Computed values

[PBEsol] cubic AsB [#216], [110], [001] shear strain component = +1.8%: energy relative to the unstrained cell = 2.050 meV/atom, shear stress = 2.677 GPa
[PBEsol] monoclinic N3WY [#6], +1.2% (001) biaxial strain: volume = 15.1 Å³/atom
[BLYP] rhombohedral F3Ni [#167], using the PdF3 cell parameters (remark: doubtful): spin polarisation near the Fermi level = -47.14 %
[rev-vdW-DF2] monoclinic BaCaS3Sr [#12]: calculated band gap = 2.14 eV